[LDA] Ga3AlAs4 (P3m1), N_As center (site 6 of 8), 1 in 24: computed energy gap between occupied and unoccupied states = 0.000 eV
[PBEsol] GaAlPSb (P2/m), V_Ga (q = 0) center, 32-atom cell: computed energy gap between occupied and unoccupied states = 0.000 eV
[optB88-vdW] Cd5ZnSe5Te (P3), Te_Cd (q = 0) center (site 3 of 3), 36-atom cell: computed energy gap between occupied and unoccupied states = 0.311 eV
[CAM-B3LYP] KNa2VO4 (I-42m), Hg substituting for Na, 1 in 8: computed energy gap between occupied and unoccupied states = 3.947 eV, total magnetization of the cell = 1 μ_B, highest spin moment of any atom = 0.313 μ_B
[r2SCAN] Ge5Si5C2 (P3m1): computed energy gap between occupied and unoccupied states = 0.000 eV
[r2SCAN] SnGeSeTe (Cm), P_Se center, 1 in 9: computed energy gap between occupied and unoccupied states = 0.000 eV
[r2SCAN+D3(BJ)-ATM] Zn7S2Te5 (R3m), V_Zn (q = 0) center (site 3 of 7), 42-atom cell: computed energy gap between occupied and unoccupied states = 0.000 eV
[evGW@r2SCAN] B-Ta2O5 (C2/c), Mo substituting for Ta, 25% Mo: computed energy gap between occupied and unoccupied states = 2.071 eV
[r2SCAN+D3(BJ)] CsVSe3 (C2221), v_Se (q = 0) center (next to 2 V), 40-atom cell: computed energy gap between occupied and unoccupied states = 0.000 eV
[PBEsol] In6PAs4Sb (P3m1), neutral In vacancy (site 2 of 6), 36-atom cell (remark: doubtful: the moment doesn't fit the electron count, so bands are partly filled on this k-mesh): computed energy gap between occupied and unoccupied states = 0.000 eV
[r2SCAN] Pb6SbSnS8 (P1), middle pair: computed energy gap between occupied and unoccupied states = 0.000 eV
[OFR2] KGaSb4 (Pnma), V_Sb (q = 0) center (site 3 of 4), 48-atom cell: computed energy gap between occupied and unoccupied states = 0.000 eV